Calculated properties

the elementary step Co(CH₃N(CH₂)CH₂CH₂N(CH₃)CH₃)Cl₂* ⟶ CoCl₂* + CH₃N(CH₂)CH₂CH₂N(CH₃)CH₃* on Co/Si-terminated CoSi₂(110) was studied in RPBE//rev-vdW-DF2 (remark: this method puts whole depositions too far uphill), where its reaction energy (each species adsorbed separately) equals -0.18 eV.

An O atom (bonded to 1 Ga and 3 Zn; 3.76 Å from the defect) at interstitial H (charge +1; as a hydroxyl; nearest metals Zn at 2.3 Å, Ga at 2.3 Å, Zn at 2.4 Å, Ga at 2.6 Å and Ga at 2.6 Å) in amorphous Ga-Zn mixed oxide with a molar Ga-to-Zn ratio of 1:1 was studied in LAK on r²SCAN geometries (remark: such values missed their lab check; a learned potential made the glass), where its quadrupole coupling C_Q of ¹⁷O equals 2.09 MHz.

Within PBEsol at r²SCAN's lattice, Si on Hf's site next to interstitial O in HfZrO4 (space group Pc) (polar orthorhombic phase, Hf and Zr in alternate (001) planes, charge -2, at a 3-fold site of O, C1 symmetry) is found to have a mean distance from Si to 4 O neighbours (for the defect's Si) of 1.693 Å.

A Cr interstitial in Al₈SbAs₇ (space group F4̄3m, no. 216) (ordered alloy) was studied in r2SCAN meta-GGA, where its distance from the Cr atom to its nearest neighbour, Al (charge +2) equals 2.68 Å and its distance from the Cr atom to its nearest neighbour, As (charge +1) equals 2.54 Å.

Within r2SCAN meta-GGA, interstitial O next to a vacancy of Ir in Al3Ir (space group P63/mmc) (remark: the lattice has imaginary phonons in one or more functionals; a host atom left its site as it relaxed; may depend on the cell's size) is found to have a relaxation volume (192-site supercell) of -3.5 Å³, a distance from the defect atom to the nearest Al atom of 1.86 Å and a distance from the O defect atom to the center of the vacant site of 2.20 Å.

ClF₃ adsorbed on chlorinated m-HfO₂(1̄11) (2.3 nm⁻² terminal Cl, 6.9 nm⁻² bridging Cl) (coverage 0.76 per nm², reacted: split into F2Cl2 (with Cl from the surface, on Hf) and F (on Hf), 1 Cl-F bond opened) was studied in HSE06-D3//r²SCAN+rVV10 (remark: not checked against measurements; other products may be lower), where its reactive adsorption energy from the gas (negative if exothermic) equals -1.24 eV.

Within dielectric-dependent range-separated hybrid r²SCAN, Co on Mo's site beside a vacancy of Te in free-standing monolayer 2H-MoTe2 (remark: such values missed their lab check) is found to have a transition level above valence band (0/-1) of 1.12 eV, a transition level below conduction band (0/-1) of 0.78 eV, a transition level relative to the vacuum level (0/-1) of -4.27 eV, a transition level above valence band (-1/-2) of 1.60 eV, a transition level below conduction band (-1/-2) of 0.30 eV and a transition level relative to the vacuum level (-1/-2) of -3.80 eV.

the aqueous oxidation of the Si-Si bond of SiH2(OH)-SiH3 (a cluster model of silicon) by H2O2 with HCl (3 further explicit waters, etchant at 1 mol/L, its parts already together, multistep oxidation) was studied in LC-ωPBE-D3(BJ)/SMD//B3LYP-D4 (remark: this method missed its lab check; in ωB97M-V/SMD it lies below a neighboring minimum, so is no barrier from that side), where its Gibbs energy of the second transition state relative to the separated reactants (H transfer, 25 °C) equals 34.7 kJ/mol.